Calculated properties

La<sub>2</sub>Si<sub>2</sub>N<sub>4</sub>S(001) surface [P2<sub>1</sub>] was studied in DFT-PBEsol, where its E<sub>vac</sub> − E<sub>VBM</sub> equals 6.11 eV.
Within DFT-r2SCAN, CuIn2S4 [Fd-3m] is found to have a G of 29 GPa and a Young's modulus (Y) of 78 GPa.